Within HSE06 ΔSCF on r2SCAN geometries, an O atom (neighbours Ga at 2.02 Å (which has 5 O), In at 2.19 Å (5 O), In at 2.30 Å (6 O), In at 2.37 Å (6 O)) in amorphous indium gallium oxide with an atomic In:Ga ratio of 3:1 (defect-free, melt-quenched sample 6) (remark: not checked against measurements; a learned potential made the glass) is found to have a core-level O 1s binding-energy shift (relative to its element's mean in the defect-free film) of 0.20 eV. the gas-phase ion-pair formation e⁻ + Hf(NMe2)(OH)3 → Hf(OH)3⁻ + NMe2⁺ (rearranged) + e⁻ was studied in ωB97M-V//ωB97X-D3(BJ) (remark: not checked against measurements), where its thermochemical threshold energy at 0 K equals 9.29 eV. Within DFT (r2SCAN), vacancy-mediated Y diffusion in Nb4N3 [I4/mmm] (occupying the Nb lattice site, associated with a missing Nb atom) (remark: not checked against measurements; activation energies built on it missed their lab check) is found to have a migration barrier (within the (001) plane) of 3.91 eV, a upper bound on the migration barrier (in all three dimensions) of 4.62 eV and a top of the highest hop in which the guest moves (above the lowest guest-vacancy pair) of 3.91 eV. Within PBEsol on HSE06 geometries, the Ca_Ga–Si_Ga complex in β-Ga2O3 (net charge +1, electron spin 1/2, host Ga sites with 4 bonds to O averaging 1.84 Å and 6 averaging 2.00 Å, symmetry close to C1) is found to have a net spin on all the Ca atoms of 0.00 electrons, a net spin on all the Ga atoms of -0.01 electrons, a net spin on all the O atoms of 1.02 electrons and a net spin on all the Si atoms of 0.00 electrons. orthorhombic MgZnO2 (Pmc2₁) doped with Ga at 3.12% of the Mg sites, i.e. 6.6×10²⁰ Ga per cm³ (chemically ordered alloy, periodic neutral impurities, r2SCAN lattice of the undoped host, spin-orbit coupling neglected) was studied in LAK on r2SCAN geometries (remark: the same calculation in HSE06 missed its lab check), where its computed change in the band gap on doping (between the host-like band edges) equals -0.076 eV. Within DFT (PBEsol), Cr at the Σ3 (112)[1-10] symmetric tilt grain boundary in fcc Rh (one solute atom per 0.71 nm²) (remark: only its sign in r2SCAN was checked against measurements) is found to have a Rice-Wang change in the work of separation per solute atom (negative if embrittling) (solute at its most stable site on either fracture surface) of -0.23 eV. Within DD-PBE0 on HSE06 geometries, the Nb_Zr–V_O complex in monoclinic ZrO2 [P21/c] (charge 0, spin 1/2, on the O site with 4 Zr at a mean 2.21 Å, about C1 symmetry, nucleus: Zr with 6 O at 2.04 to 2.25 Å, 3.46 Å from the atom with the most spin) (remark: hardly checked against measurements for such a metal; the isotropic part is numerically unsure by about 3 MHz; the isotropic part lacks core polarization) is found to have an isotropic ⁹¹Zr hyperfine coupling a of 6.95 MHz. ZrCl4 on the hydrogen-terminated diamond (111) surface (one H per top-layer C atom) (1.14 intact molecules per nm²) was studied in r2SCAN+rVV10, where its shortest nonbonded distance from adsorbate Zr to surface H equals 3.44 Å and its largest change in Zr-Cl bond length on adsorption equals 0.003 Å. the reaction Ta(CH2)* → Ta* + CH2* on N-terminated ε-TaN(10-11) was studied in RPBE//rev-vdW-DF2 (remark: this method puts whole depositions too far uphill), where its reaction energy (each species adsorbed separately) equals 0.44 eV. The recoil ejection of I from the surface of Si(100)-(2×1):H surface (one H per dimer atom) after substitution of I for H at 0.8 sites/nm² (outward normal impulse on an outermost iodine atom bound to 1 surface silicon atom, recoil energy 4.331 eV, one trajectory in a 1.18 nm² simulation cell at 0 K) was studied in r2SCAN molecular dynamics, where its kinetic energy of the I along the normal (at 20.59 fs) equals 3.72 eV, its kinetic energy of the I along the normal (at 42.59 fs) equals 2.79 eV, its kinetic energy of the I along the normal (at 71.19 fs) equals 1.79 eV, its kinetic energy of the I along the normal (at 104.19 fs) equals 1.05 eV and its kinetic energy of the I along the normal (at 148.19 fs) equals 0.68 eV. An ordered monolayer of the phosphonic acid C11H26NO3P (R-PO(OH)2 → RPO3H* + ½ H2, R = 11-aminoundecyl) on unmodified aluminum (111) (packing density 4.84 molecules/nm², 1 per supercell) was studied in rev-vdW-DF2 (remark: not checked against measurements), where its work function of the uncoated surface equals 4.32 eV. N on O's site in HfO2 [Pca21] (on the O site with 3 Hf neighbours at a mean 2.10 Å, net spin 1 μB at charge +2 and 0 μB at charge +1, in a metastable form at charge +1) was studied in hybrid DFT (HSE06) (remark: such barriers missed their lab check, and real ones can be far lower), where its classical capture barrier from the configuration-coordinate curves (electron capture at charge +2) equals 1.88 eV, its Marcus capture barrier (electron capture at charge +2) equals 1.51 eV, its classical capture barrier from the configuration-coordinate curves (hole capture at charge +1) equals 0.15 eV and its Marcus capture barrier (hole capture at charge +1) equals 0.15 eV. V_O–H complex near the a-Al2O3/a-SiO2 interface (at a depth of 2.1 Å in amorphous Al2O3 from interface 1) was studied in hybrid DFT (HSE06) (remark: one site in one model; an unsure charge correction; a lower structure may be missing; the passivant doesn't stay bonded at the defect; its depth differs with its charge; not checked against measurements), where its binding energy (positive if bound) relative to a free H atom (charge +2 before and after) equals 0.36 eV and its binding energy (positive if bound) relative to a free H atom (Fermi level at the VBM of amorphous Al2O3) equals 3.97 eV. 1H-MoS2 monolayer (free-standing) with two nearest-possible S vacancies on opposite faces, plus one O atom (at the penetration transition state) was studied in r2SCAN+rVV10 (remark: bonds of the sheet break open), where its distance from the sheet's mid-plane equals 0.00 Å, its Bader charge of O equals -1.15 e, its magnetic moment in the PAW sphere of O equals 0.07 μB, its shortest distance from the guest O to the sheet's Mo equals 1.97 Å, its largest displacement of an atom of the sheet equals 0.33 Å and its deformation energy of the sheet equals 1.48 eV. The recoil ejection of Cu from the surface of initially bare Cu(100), then modified (added Cl: 3.9 per nm²) (kick along the outward normal to the Cu atom, which has 8 Cu-Cu and 1 Cu-Cl bonds to the surface and lies 1.69 Å below the highest atom, 1.01 nm² cell at 0 K) was studied in DFT (r2SCAN) (remark: this method missed its lab check on differences between elements' cohesive energies), where its frozen-atom removal energy (to take neutral Cu far away with every atom frozen) equals 4.38 eV. The etch step (*O)SiF3 + CHF3(g) → *OCHF2 + SiF4(g) (CHF3 breaking the last Si-O back bond; once the site has reacted with 2 HF) on a-SiO2 surface with OH coverage of 4.1 nm⁻² (Si site, reactant r(Si-F) = 1.56, 1.57, 1.57 Å and r(Si-O) = 1.60 Å, rupture of the 1.60 Å bond, A_cell = 1.45 nm²) was studied in HSE06-D3(BJ)//r2SCAN+rVV10 with a CCSD(T) cluster correction (remark: not checked against measurements; one patch of a glass that a learned potential made; one site of one small amorphous model; the surface is metastable, as it has a lower form), where its adsorption energy before reaction (negative if bound) equals -0.25 eV, its reaction energy (from the separated reactants to the separated products) equals 0.20 eV and its reaction energy (from the separated reactants to the adsorbed products, before desorption) equals -0.10 eV. Within r2SCAN molecular dynamics, the recoil ejection of Ru from the surface of bare (10-10) face of Ru (0 K, 0.92 nm² cell, one trajectory: Ru kicked outward along the normal with 8.884 eV, 10 Ru-Ru bonds to the surface, 0.68 Å below the topmost atom) is found to have a magnetic moment within the Ru's atomic spheres (at 109.38 fs) of 3.00 μB, a magnetic moment within the Ru's atomic spheres (at 139.52 fs) of 3.09 μB, a magnetic moment within the Ru's atomic spheres (at 175.38 fs) of 3.17 μB and a magnetic moment within the Ru's atomic spheres (at 223.38 fs) of 3.24 μB. Within r2SCAN+rVV10, an adatom of Al on free-standing monolayer SnO (remark: the same atoms are lower as another defect; such values missed their lab check) is found to have a transition level above valence band (0/-1) of 2.50 eV, a transition level below conduction band (0/-1) of 0.92 eV and a transition level relative to the vacuum level (0/-1) of -3.36 eV. N2H4(ads) on N(CH3)2-precovered Mo(110) with a N(CH3)2 areal density of 4.5 × 10^14 cm⁻² (cell cross-section 1.12 nm^2) was studied in rev-vdW-DF2 (remark: this method missed its lab check on clean surfaces; the layer rearranges into a higher form than its reference, and a lower one may exist), where its adsorption energy (negative if bound) equals -0.70 eV and its change in adsorption energy from the clean surface (positive if weaker) equals 1.04 eV. amorphous HfAl2O5 with one added Ti atom (ε_F = E_g/2, referenced to the VBM) was studied in r2SCAN+rVV10 on r2SCAN geometries (remark: not checked against measurements; a learned potential made the glass), where its most stable charge state equals 4 e. Within PBEsol on r2SCAN geometries, a Fe_Si center in TaSi2 [P6222] (element-rich limits at μ_i = μ_i(pure element) or where a vacancy formation energy reaches zero, other compounds neglected) (remark: not checked against measurements) is found to have a solution energy (Ta-rich, Fe from bulk Fe) of 0.49 eV and a solution energy (Si-rich, Fe from bulk Fe) of 1.36 eV. The ligand transfer F* + AlCl(CH3)2 → Cl* + AlF(CH3)2, which hands Cl to the added Zr atom (originally bonded to 6 F; already with 2 Cl in place of as many F) on β-ZrF4(100) with one additional formula unit of ZrF4 (1.54 nm^2 surface supercell) was studied in RPBE//r2SCAN+rVV10 (remark: r2SCAN+rVV10 missed its lab check on barriers; a higher saddle may lie on the way; a lower path may exist; the barrier may be largely the molecule's release from another site), where its activation barrier (from the adsorbed state) equals 0.84 eV, its transition-state energy (relative to the separated reactants) equals 0.43 eV, its reverse barrier (from the adsorbed products) equals 0.50 eV and its overall barrier (largest rise from any state to a later one, desorption included) equals 0.84 eV. Y on La's site next to a vacancy of O in hexagonal La2O3 [P-3m1] (charge -1, spin 1/2, on the O site with 6 La at a mean 2.73 Å, about C1 symmetry, nucleus: La with 7 O at 2.37 to 2.91 Å, 3.73 Å from the atom with the most spin) was studied in r2SCAN on HSE06 geometries (remark: this charge is never the stable one; the defect's images may have set the spin's place; the isotropic part lacks core polarization), where its isotropic ¹³⁹La hyperfine coupling a equals -4.83 MHz and its axial ¹³⁹La hyperfine coupling b (A∥ = a + 2b) equals 3.89 MHz. Within DFT (PBEsol), interstitial N next to a vacancy of Os in OsAl [Pm-3m] (remark: not checked against measurements; a lower pair with a displaced host atom isn't counted) is found to have a formation energy relative to that of N's most stable site (extreme Os-rich limit, where a native defect costs no energy) of 1.52 eV, a formation energy relative to that of N's most stable site (extreme Al-rich limit, where a native defect costs no energy) of 0.44 eV and a formation energy relative to that of N's most stable site (chemical potentials midway between their two extremes) of 0.98 eV. the gas-phase proton-transfer reaction HfF4 + CH3CH2OH → Hf(CH3CH2O)F3 + HF was studied in collision-limit rate theory on PBE0-D3(BJ)//ωB97X-D3(BJ) (remark: the same calculation in ωB97M-V missed its lab check on rates; no saddle was found, and the real rate may be far lower), where its log10 of an upper bound on the rate constant in cm³ molecule⁻¹ s⁻¹ (100 °C, high-pressure limit) equals -13.0, its log10 of an upper bound on the rate constant in cm³ molecule⁻¹ s⁻¹ (200 °C, high-pressure limit) equals -12.2, its log10 of an upper bound on the rate constant in cm³ molecule⁻¹ s⁻¹ (300 °C, high-pressure limit) equals -11.8 and its log10 of an upper bound on the rate constant in cm³ molecule⁻¹ s⁻¹ (400 °C, high-pressure limit) equals -11.4. A self-supporting film (orientation (111), thickness 1.85 nm) of TiAl [P4/mmm] (hkl in the 4-atom cell basis, number of atomic layers = 8) was studied in RPBE on rescaled r2SCAN geometries (remark: this method missed its lab check on elements' work functions), where its work function equals 4.19 eV. Within DFT (r2SCAN), Zr on Al's site next to interstitial N in wurtzite AlN [P63mc] (charge +1, C1 but nearly Cs symmetry) (remark: the structure changed as it relaxed) is found to have a bond length N-N (at the defect) of 1.351 Å and a net spin moment of 1 μB. the breaking of the Zr-O bond in a cluster model of ZrO2, Zr(OH)3-OZr(OH)3, on reaction with H2PO4⁻ in the aqueous phase (3 additional explicit water molecules, 1 M etchant, pathway in which the metal first binds the incoming group) was studied in ωB97M-V/SMD//B3LYP-D4 (remark: this method missed its lab check; in ωB97M-V/SMD it lies below a neighboring minimum, so is no barrier from that side; includes the metal's uptake of water; the metal may hold too few waters; forms with a further bridge, which can be much lower, were left out), where its Gibbs energy of the second transition state relative to the separated reactants (H transfer, 25 °C) equals -94.8 kJ/mol. A Rh_Al center in ordered Ga0.5Al0.5Sb [P-4m2] (atomically ordered alloy) was studied in hybrid DFT (HSE06), where its distance from the Rh atom to its nearest neighbour, Sb (charge -2) equals 2.56 Å and its displacement of the Rh atom from the lattice site (charge -2) equals 0.17 Å. Within G0W0@ωB97X-D3(BJ)//ωB97X-D3(BJ), gaseous SnH3(CF3) (name: trihydrido(trifluoromethyl)tin) is found to have a binding energy of occupied level 1 (counted from the highest, with levels of like energy grouped) of 11.6 eV. A Ge_Mg center in ordered Mg0.75Cd0.25Te [P-43m] (atomically ordered alloy) was studied in r2SCAN+rVV10 with HSE06 band edges, where its zero phonon line (electron capture at charge +1) equals 1.62 eV, its relaxation energy (electron capture at charge +1) equals 0.35 eV, its mean phonon energy (electron capture at charge +1) equals 20 meV, its lower bound on the Huang Rhys factor (electron capture at charge +1) equals 17.8, its classical barrier to nonradiative capture (electron capture at charge +1) equals 1.14 eV and its emission width at 300 K (electron capture at charge +1) equals 0.32 eV. Within DFT (r2SCAN), Ir-substituting W at the [001] symmetric tilt Σ5 (310) grain boundary in CsCl-type IrAl (1 solute atom per 0.85 nm²) (remark: not checked against measurements) is found to have a free-surface segregation energy from a substitutional site in bulk IrAl (negative if bound) (solute left where the cleavage finds it) of 0.95 eV.